Simulation summary

Task: estimate the PBEsol result for Nb2Co2GaBi (space group No. 122) (remark: doubtful).
Answer: static permittivity 36.2